First-principles data

Crystal	System	Functional	Remark	Result
amorphous HfO2 with 6.7 OH per nm²	reaction HfCpCl3 → Hf(C5H5)Cl2* + Cl* (HfCpCl3 = trichloro(cyclopentadienyl)hafnium), 1.19 nm² cell	optB88-vdW//r2SCAN+rVV10	r2SCAN+rVV10 missed its lab check on barriers; one patch of a glass that a learned potential made	energy barrier with respect to the adsorbed state 0.69 eV; transition-state energy relative to the separated reactants -1.51 eV
conversion of Mo(NH2)Br* and H* to Mo(NH2)* and HBr* on the mixed Mo–N termination of β-Mo2N(001)	-	harmonic transition-state theory on optB88-vdW//rev-vdW-DF2	the same calculation in rev-vdW-DF2 missed its lab check on barriers; the saddle is only one stage's, and another may be higher; DFT didn't follow the whole path	log10 of the backward rate constant in site⁻¹ s⁻¹ at 300 °C and unit coverages 13.1
amorphous InGaZnO_x (In/Ga/Zn molar ratio 4/2/3)	O atom (bonded to 4 In; 3.95 Å from the defect) at an O vacancy holding two H (charge +2; as one H on metal and a hydroxyl; the missing O was bonded to 1 In, 1 Ga and 2 Zn; nearest metals Ga at 1.8 Å, Zn at 2.1 Å, In at 2.5 Å, Zn at 2.9 Å and Zn at 3.5 Å)	LAK on r2SCAN geometries	such values missed their lab check; a learned potential made the glass	¹⁷O NMR quadrupolar coupling parameter C_Q 2.14 MHz
ZrF4 + SiH4 → Zr(SiH3)F3 + HF (silylation, gas phase)	-	r2SCAN-D4//ωB97X-D3(BJ)	not checked against measurements	enthalpy of reaction at 298 K 229.7 kJ/mol
amorphous Ta2O5 with 4.7 OH per nm²	reaction O-H* + Ru(EtCp)2 → O-Ru(EtCp)* + EtCpH (Ru(EtCp)2 = bis(ethylcyclopentadienyl)ruthenium), 1.27 nm² cell	optB88-vdW//r2SCAN+rVV10	not checked against measurements; one patch of a glass that a learned potential made; the slab has a lower form	energy of the adsorbed products relative to the separated reactants -0.39 eV; reaction energy between isolated reactants and isolated products 0.63 eV; by-product desorption energy 1.02 eV
acetylacetone (enol) adsorbed on bare wurtzite ZnO(10-10)	coverage 0.75 per nm², intact	r2SCAN+rVV10	at best metastable, as a reacted form is lower in r2SCAN+rVV10	adsorbate binding energy E_b (more negative = stronger binding) -1.65 eV
layer of adsorbed C5H5 on a Mo(111) slab	1.55 nm² cell	r2SCAN+rVV10//rev-vdW-DF2	not checked against measurements	average formation energy per adsorbate at a coverage of 5.2 nm⁻², relative to gas-phase CH4 and H2 5.46 eV
amorphous InGaZnO4	O atom (neighbours Ga at 1.87 Å (which has 4 O), Zn at 1.93 Å (4 O), In at 2.08 Å (5 O); 2.76 Å from the defect) at an O vacancy (charge +2; the missing O was bonded to 2 In and 1 Zn; nearest metals Zn at 2.0 Å, In at 2.1 Å, In at 2.3 Å, Zn at 2.7 Å and Zn at 3.1 Å), 1 eV broadening, energy scale calibrated to ZnO's measured peak	r2SCAN with half a core hole	not checked against measurements; a learned potential made the glass	X-ray absorption cross-section σ at O K-edge peak 1 of 2 1.24 Mb; peak absorption cross section at the oxygen K edge (2nd peak out of 2) 0.58 Mb